Computed values

tetragonal (P42/nmc) HfO2 with Sc on 6.25% of the cation sites and V on 6.25% of the cation sites (stress-free, one quasi-random Hf28Sc2V2O64 cell) was studied in HSE06 on r2SCAN+rVV10 geometries (remark: the same calculation in r2SCAN+rVV10 missed its lab check; the tetragonal cell is distorted, and is tetragonal only on average), where its relative energy (polar Pca2_1 phase = 0) equals -2.4 meV per formula unit.

the protolysis of Rh(EtCp)(CO)2 with HBr in the gas phase, yielding RhBr(CO)2 + EtCpH (EtCpH: 1-ethylcyclopentadiene) was studied in ωB97M-V//ωB97X-D3(BJ), where its Eckart tunneling correction factor for the highest transition state at 100 °C equals 1, its Eckart tunneling correction factor for the highest transition state at 200 °C equals 1, its Eckart tunneling correction factor for the highest transition state at 300 °C equals 1 and its Eckart tunneling correction factor for the highest transition state at 400 °C equals 1.

Within LAK ΔSCF on r2SCAN geometries, a Zn atom (neighbours O at 1.88, 1.98 and 2.08 Å; H at 1.60 Å; nearest metal Zn at 2.58 Å; 1.6 Å from the defect) at interstitial H (charge -1; as H on metal; nearest metals Zn at 1.6 Å, Zn at 1.7 Å, Zn at 3.2 Å, Zn at 3.2 Å and Zn at 3.2 Å) in non-crystalline In-Zn oxide of metal composition In:Zn = 1:2 (remark: not checked against measurements; a learned potential made the glass; usually not the lowest form at this charge; without the cell's charged background, about 0.2 eV higher per unit of positive charge) is found to have a core-electron binding energy shift ΔCEBE of Zn 2p from the Zn mean in the defect-free film of 0.10 eV.

Within ωB97M-V//ωB97X-D3(BJ), the abstraction reaction NiCl2 + GeH3 → NiCl + GeH3Cl in the gas phase (remark: this method missed its lab check on activation energies) is found to have a transition-state enthalpy at 298 K relative to the separated reactants, doublet path, step 1 of 2 of -148.4 kJ/mol.

Within rev-vdW-DF2, Al(CH3)2Cl adsorbed on an aluminum-terminated RuAl(100) slab precovered with 13.0 fluorine atoms per nm² (surface cell area 1.07 nm²) (remark: the surface itself rearranges; the layer rearranges into a higher form than its reference, and a lower one may exist; an adsorbed state may be short-lived) is found to have a q_ads (Bader) of 0.08 e, a ΔWF on adsorption of -1.11 eV and a largest harmonic frequency of the adsorbed species of 3041 cm⁻¹.

Within LAK on r2SCAN geometries, an O atom (bonded to 2 In and 1 Ga; 2.84 Å from the defect) at interstitial H (charge -1; as a hydroxyl; nearest metals In at 2.5 Å, In at 2.7 Å, In at 2.7 Å, In at 2.7 Å and In at 2.8 Å) in non-crystalline In-Ga oxide of metal composition In:Ga = 2:1 (remark: such values missed their lab check; a learned potential made the glass; metals trap two of the electrons, and in HSE06 such forms are almost never as stable as charge +1; includes a lasting rearrangement of the glass) is found to have a C_Q(¹⁷O) of 4.64 MHz.

The N_i–S_Ru defect pair in ruthenium (Ru) in P63/mmc (supercell of 96 sites, pair distance 4.33 Å, 1 shared host neighbour, N with 5 neighbouring Ru) was studied in r2SCAN, where its excess relaxation volume of the pair over the two separated defects combined equals -0.7 Å^3, its largest displacement among the host lattice atoms equals 0.65 angstrom, its q_Bader(N) equals -1.02 e, its shortest N-Ru interatomic distance equals 1.89 angstrom, its q_Bader(S) equals -0.56 e and its shortest S-Ru interatomic distance equals 2.36 angstrom.

the reaction Ti(CH3)2(Cp)* → Ti(CH3)2* + (Cp)* on Si-terminated TiSi(210) (axes b < c < a) was studied in RPBE//rev-vdW-DF2 (remark: DFT didn't follow the whole path), where its reaction barrier measured from the adsorbed reactant equals 1.17 eV.

Within r2SCAN on HSE06 geometries, a C–Mg defect pair (C_{i}–Mg_{Si}) in 4H-silicon carbide (4H polytype, charge -1, spin 1/2, on the quasi-cubic site of Si, about Cs symmetry, nucleus: Mg with 5 C at 2.05 to 2.22 Å, part of the defect, 2.22 Å from the atom with the most spin) is found to have a ²⁵Mg quadrupolar coupling constant CQ of 17.0 MHz and a spin-up minus spin-down electron count in the atom's Voronoi cell of 0.000 electrons.

a single Bi adatom at an A step (with a square microfacet) of Ni(111) was studied in RPBE, where its closest Ni contact distance at the base of the step equals 2.68 angstrom, its atoms-in-molecules (Bader) charge at the step foot equals 0.27 e and its Hirshfeld local magnetic moment magnitude at the bottom of the step equals 0.02 Bohr magnetons.

Within PBEsol, polar orthorhombic (Pca21) HfO2 with La on 6.25% of the cation sites and compensating vacancies on 1.56% of the O sites ((001) film at +3% biaxial strain, one quasi-random Hf30La2O63 cell, uniform polarization reversal with oxygen crossing the cation planes, through Pbcm) (remark: the same calculation in r2SCAN+rVV10 missed its lab check; real films switch at far lower fields) is found to have an Ec (intrinsic, max. path slope, forward) of 16.2 MV/cm and an intrinsic Ec from the steepest slope of the path (backward) of 16.3 MV/cm.

A Ga atom (bonded to 4 O; 3.59 Å from the defect) at two interstitial H from a split H2 (charge 0; as one H on metal and a hydroxyl; the metals nearest to either H are In at 1.9 Å, In at 2.4 Å, Ga at 2.4 Å, In at 2.5 Å and In at 2.9 Å) in non-crystalline In-Ga oxide of metal composition In:Ga = 3:1 was studied in r2SCAN (remark: such values missed their lab check; a learned potential made the glass; the sign means little, as η is near 1), where its ⁷¹Ga QCC (C_Q) equals 20.6 MHz and its electric field gradient asymmetry parameter equals 0.95.

the dissociation of adsorbed SiH3CH3 into adsorbed SiH2CH3 and H on F-covered, Si-terminated tetragonal MoSi2(112) (16.9 F nm⁻²) (surface cell area 1.24 nm²) was studied in harmonic transition-state theory on optB88-vdW//rev-vdW-DF2 (remark: the same calculation in rev-vdW-DF2 missed its lab check on clean surfaces' barriers; the surface itself rearranges; the layer rearranges into a higher form than its reference, and a lower one may exist; an adsorbed state may be short-lived; the layer has a lower arrangement that the search missed; may include a further rebuilding of the surface; only an estimate, as no saddle converged), where its log10 of the reverse rate constant in s⁻¹ at 300 °C, per site at unit coverages equals 5.7.

a parallel bilayer of CaI2 sliding from AbC AbC to AbC BcA stacking (sites lettered from the bottom, anions in capitals) was studied in r2SCAN+rVV10, where its in-plane lattice parameter a constrained to the monolayer value equals 4.478 angstrom.

Within ωB97M-V//ωB97X-D3(BJ), gaseous Pd(OH)(Me-amd) (name: (N,N'-dimethylacetamidinato)(hydroxo)palladium) is found to have a N 2p AO contribution to the excess-electron MO (optimized anion) of 55 %, a Pd 4d AO contribution to the excess-electron MO (optimized anion) of 32 %, a H 1s AO contribution to the excess-electron MO (optimized anion) of 6 % and a r_rms of the extra electron's orbital in the relaxed anion of 2.0 angstrom.

Within r2SCAN with a full core hole, an O atom (neighbours Ga at 1.87 Å (which has 4 O), Ga at 1.90 Å (3 O), Zn at 2.05 Å (4 O); 2.06 Å from the defect) at an O vacancy (charge 0; the missing O was bonded to 2 Ga and 1 Zn; nearest metals Ga at 1.4 Å, Zn at 1.9 Å, Ga at 2.0 Å, Ga at 3.3 Å and Ga at 3.4 Å) in non-crystalline Ga-Zn oxide of metal composition Ga:Zn = 1:1 (remark: such values missed their lab check; a learned potential made the glass) is found to have a change in oxygen K-edge X-ray absorption onset energy from that of the same atom without the defect of -0.66 eV and an O K-edge absorption centroid shift relative to the same atom without the defect of -0.37 eV.